Calculated properties

| Formula | Case | Theory | Remark | Result |
|---|---|---|---|---|
| aqueous cleavage of the Sn-O bond of Sn(CH3)(OH)2-OSn(OH)2CH3 (a cluster model of a tin-oxo resist) by HF2⁻ | 1 M etchant, 3 more waters treated explicitly, bond from the metal to the incoming group forms first | ωB97M-V/C-PCM//B3LYP-D4 | this method missed its lab check; in ωB97M-V/SMD it lies below a neighboring minimum, so is no barrier from that side; includes the metal's uptake of water; the metal may hold too few waters; forms with a further bridge, which can be much lower, were left out | Gibbs energy of the first transition state relative to the separated reactants (Sn-F forms and H transfer, 25 °C) 5.2 kJ/mol |
| amorphous SiO2 with 4.1 OH per nm² | reaction O-H* + HfCp(NMe2)3 → O-Hf(C5H5)(NMe2)2* + HNMe2 (HfCp(NMe2)3 = (cyclopentadienyl)tris(dimethylamido)hafnium) at a full inhibitor layer of butyltrihydroxysilane (bound by Si(nBu)(OH)3 + H* → SiC4H11O2* + H2O; 2.8 per nm²), 1.45 nm² cell, gas at 10 Pa | transition-state theory on rev-vdW-DF2//r²SCAN+rVV10 | not checked against measurements; an unconfirmed saddle; one patch of a glass that a learned potential made; the separated products may be too high; the slab has a lower form; with estimated vibrations | log10 of the net rate per site in s⁻¹, ignoring competing reactions (150 °C) -13.1; log10 of the net rate per site in s⁻¹, ignoring competing reactions (250 °C) -11.6; log10 of the net rate per site in s⁻¹, ignoring competing reactions (350 °C) -10.5 |